| Formula | Space group | Case | Functional | Remark | Result |
|---|---|---|---|---|---|
| h-BN-like AlN with 16.7% La substitution on the cation sublattice, layers constrained to be planar | - | 0% biaxial strain relative to the wurtzite phase's (0001) plane, one Al40La8N48 SQS cell | HSE06 on r2SCAN+rVV10 geometries | not checked against measurements | anion-aligned VBM shift from the wurtzite film 0.32 eV; bottom of the conduction band relative to that in the wurtzite film after aligning at the anion sites -0.40 eV |
| one Mg atom on free-standing monolayer 1T-HfS2 with two S vacancies, one in each face and as close as they can be | - | - | HSE06+rVV10 on r2SCAN+rVV10 geometries | not checked against measurements | penetration barrier through the sheet from the landing site 2.10 eV |
| antipolar orthorhombic Pbca ZrO2 with a barium cation fraction of 3.12% and a compensating oxygen-vacancy concentration of 1.56% of O sites | - | Zr31BaO63 SQS supercell, one configuration, matched to the polar phase's (001) plane at +2% biaxial strain, own lowest-energy orientation | DFT-LDA | not checked against measurements | energy relative to the polar o-phase (Pca2_1) film -27.3 meV per formula unit |
| clean Si(111)-2×2 with adatoms | - | band of the antisymmetric Sn-H stretch of SnH3 bonded to Si (2 modes per cell) at the reacting site after the step SnH4(g) → SnH3* + H* (at an adatom and the nearest rest atom (bare Si and bare Si)), cell area 1.5 nm² | DFT (PBEsol) | not checked against measurements; the product may have lower forms; rough, from few k-points | in-plane infrared intensity I_x + I_y per cell 510 km/mol |
| zincblende SiGe | #216 | point defect Mn_i, alloy with ordered site occupancy, spin-only moment 4 μ_B at charge state +1, 3 μ_B at charge state 0 | hybrid DFT (HSE06) | the spin is unsure | configuration coordinate displacement ΔQ for the +1/0 transition 1.62 amu^½ Å; max. atomic displacement, +1/0 0.08 angstrom |
| gaseous NHCl | - | name: chlorohydridonitrogen | ωB97X-D3(BJ) | - | charge on the N atom from Hirshfeld population analysis (HPA) -0.16 e; charge on the H atom from Hirshfeld population analysis (HPA) 0.13 e; charge on the Cl atom from Hirshfeld population analysis (HPA) 0.04 e; Hirshfeld spin population ρ_spin(N) 0.75; Hirshfeld spin population ρ_spin(H) 0.03; Hirshfeld spin population ρ_spin(Cl) 0.22 |
| Mg and Hf co-doped wurtzite Al0.75Sc0.25N (2.08% and 2.08% of cation sites, respectively) | - | fully relaxed, single Al34Sc12HfMgN48 SQS, single domain | r2SCAN+rVV10 | not checked against measurements | elastic stiffness C11 323 GPa; elastic stiffness C12 148 GPa; elastic stiffness C13 130 GPa; elastic stiffness C33 242 GPa; elastic stiffness C44 103 GPa |
| reaction of H3PO4 with Si(OH)3(OAl(OH)2(H2O)) in aqueous solution to form P(O)(OH)2(OAl(OH)2(H2O)) and Si(OH)4 | - | 1 M undissociated species in pure water, implicit solvent only | ωB97M-V/SMD//B3LYP-D4 | checked against only a few measurements | free energy of reaction ΔG_r (T = 25 °C) -21.4 kJ mol⁻¹; electronic energy of reaction -22.0 kJ mol⁻¹ |
| monoclinic hafnia | - | point defect Mn_Hf, charge +2, spin 5/2, about C1 symmetry, nucleus: O with 1 Mn at 1.83 Å and 2 Hf at 2.12 to 2.17 Å, 1.83 Å from the atom with the most spin | r2SCAN on HSE06 geometries | in a test radical the isotropic part was over 25% off the all-electron value | isotropic part of the ¹⁷O hyperfine tensor -4.42 MHz; electron–nuclear dipolar coupling constant T for ¹⁷O (A∥ = A_iso + 2T) -4.50 MHz |
| amorphous In-Ga-Zn oxide (In:Ga:Zn = 1:3:6) | - | O atom (bonded to 1 Ga and 2 Zn; 3.43 Å from the defect) at an O vacancy (charge +2; the missing O was bonded to 1 Ga and 3 Zn; nearest metals Zn at 2.1 Å, Zn at 2.4 Å, Ga at 2.5 Å, Ga at 2.9 Å and Zn at 3.2 Å) | DFT (r2SCAN) | not checked against measurements; a learned potential made the glass; the structure isn't a minimum in HSE06; includes a lasting rearrangement of the glass; without the cell's charged background, about 0.2 eV higher per unit of positive charge; with the core hole its sign may differ | initial-state contribution to the O 1s binding energy shift from the average over O atoms in the defect-free film -0.49 eV; initial-state contribution to the O 1s binding energy shift, referenced to the same atom with no defect present -0.22 eV |
| reaction SiH4* + Cl* → SiH3* + HCl* on Si-terminated C54-TiSi2(111) precovered with 7.3 Cl per nm² | - | surface cell area 1.36 nm² | rev-vdW-DF2 | not checked against measurements; the surface itself rearranges; the layer rearranges into a lower form than its reference; an adsorbed state may be short-lived; the layer has a lower arrangement that the search missed; may include a further rebuilding of the surface | reaction energy relative to isolated adsorbed species, without coadsorbate interactions 0.56 eV |
| Ni substituting for Si at the asymmetric 104° grain boundary (2 -3 5)/(-1 0 -1) in MnP-type NiSi | - | 6.33 antisites per square nanometer, most stable of the structures examined | PBEsol + Landauer transport | the same calculation in r2SCAN missed its lab check on pure metals' clean boundaries; may depend on the cell's size; may not be converged | ASR (area-specific resistance) 2.61 fΩ m²; mean electron reflectance with the (2 -3 5) grain as the incident side 59.8 %; mean electron reflectance with the (-1 0 -1) grain as the incident side 62.8 %; conductance per area from the Landauer formula 0.2349 ×10¹⁵ S/m² |
| amorphous SiO2 with 4.1 OH per nm² | - | reaction O-[C3H9Si]* + HfCp2Cl2 → O-Hf(C5H5)2Cl* + [C3H9Si]Cl (HfCp2Cl2 = dichlorobis(cyclopentadienyl)hafnium) at a full inhibitor layer of (dimethylamino)trimethylsilane (bound by SiMe3(NMe2) + H* → SiC3H9* + C2H7N; 2.8 per nm²), less one molecule per cell,, 1.45 nm² cell, gas at 10 Pa | transition-state theory on r2SCAN+rVV10 | not checked against measurements; a higher saddle may lie on the way; one patch of a glass that a learned potential made; the slab has a lower form; with estimated vibrations | log10(A / s⁻¹) for the reaction from the adsorbed state at 250 °C 11.7; log10(k/s⁻¹) from the adsorbed state at 250 °C -18.3 |
| InGaZnO4 (amorphous, low density, 5.24 g/cm³) | - | H atom (of a hydroxyl; nearest O at 0.981 and 1.69 Å; its O has Ga at 2.02 Å (which has 5 O), In at 2.06 Å (5 O)) at interstitial H (charge +1; as a hydroxyl; nearest metals Ga at 2.5 Å, Ga at 2.6 Å, Zn at 2.6 Å, In at 2.7 Å and Ga at 2.9 Å) | LAK on r2SCAN geometries | such values missed their lab check, which had only other elements; a learned potential made the glass | ²H NMR quadrupolar coupling parameter C_Q 0.232 MHz; electric field gradient asymmetry parameter 0.09 |
| interstitial hydrogen near the interface between amorphous HfO2 and the underlying amorphous SiO2 | - | 2.3 Å from interface 2 in a-SiO2, bonded to 1 O for q = +1 and to 1 Si for q = -1 | HISS | one site in one model; includes a wider rearrangement of the stack; the H stays a proton, with its electrons on the stack's own atoms; not converged with the cell's size; its depth differs with its charge; the same calculation in HSE06 missed its lab check | disproportionation energy U_eff for 2 D^q → D^(q+1) + D^(q−1), q = 0 -2.73 eV |
| rutile germania | - | point defect Va_O, charge +1, spin 1/2, about C2v symmetry, nucleus: Ge with 5 O at 1.82 to 1.90 Å, with the most spin, mean of 2 alike | PBEsol on HSE06 geometries | this charge is never the stable one | ⁷³Ge NQCC (eQV_zz/h) 16.2 MHz; net unpaired spin inside the atomic Voronoi polyhedron 0.188 electrons |